* PtCu2Au in Pmmm: r²SCAN elastic shear modulus 56.0 GPa, Young's modulus 152 GPa, Poisson's ratio (μ) 0.36, mass per unit volume 15.4 g cm⁻³, bulk modulus under hydrostatic loading 182 GPa, universal elastic anisotropy (A_U) 1.5
* C22H28N2O2S2 in C2: r²SCAN+rVV10 elastic shear modulus 5.2 GPa, Young's modulus 13.5 GPa, Poisson's ratio (μ) 0.30, mass per unit volume 1.36 g cm⁻³, bulk modulus under hydrostatic loading 11.1 GPa, universal elastic anisotropy (A_U) 0.56
* MnH2C6O4S in C2/c: r²SCAN+rVV10 elastic shear modulus 9.7 GPa, Young's modulus 25.7 GPa, Poisson's ratio (μ) 0.32, mass per unit volume 2.20 g cm⁻³, bulk modulus under hydrostatic loading 21.8 GPa, universal elastic anisotropy (A_U) 7.6
* Hf2MoB6 in P6/mmm: r²SCAN elastic shear modulus 216 GPa, Young's modulus 512 GPa, Poisson's ratio (μ) 0.18, mass per unit volume 10.1 g cm⁻³, bulk modulus under hydrostatic loading 268 GPa, universal elastic anisotropy (A_U) 0.18
* Bi7Ta3O18 in C2/m: r²SCAN elastic shear modulus 53.0 GPa, Young's modulus 132 GPa, Poisson's ratio (μ) 0.24, mass per unit volume 9.33 g cm⁻³, bulk modulus under hydrostatic loading 70.4 GPa, universal elastic anisotropy (A_U) 1.6; vs experimental value: Bi7Ta3O18 (phase not stated): density 9.395 g/cm³ (from XRD lattice parameters)
* NbAsO4 in P-1: r²SCAN+rVV10 elastic shear modulus 32.8 GPa, Young's modulus 80.9 GPa, Poisson's ratio (μ) 0.23, mass per unit volume 4.74 g cm⁻³, bulk modulus under hydrostatic loading 22.9 GPa, universal elastic anisotropy (A_U) 8.5
* MnV2O4 in I4_1/a: r²SCAN+U elastic shear modulus 59.2 GPa, Young's modulus 160 GPa, Poisson's ratio (μ) 0.35, mass per unit volume 4.72 g cm⁻³, bulk modulus under hydrostatic loading 174 GPa, universal elastic anisotropy (A_U) 0.47; vs experimental value: MnV2O4 (cubic spinel, Fd-3m): density 4.76 g/cm³ (pycnometry)
* NiV2Se4S2 in C2/m: r²SCAN+rVV10 elastic shear modulus 22.6 GPa, Young's modulus 58.1 GPa, Poisson's ratio (μ) 0.28, mass per unit volume 5.32 g cm⁻³, bulk modulus under hydrostatic loading 37.0 GPa, universal elastic anisotropy (A_U) 3.1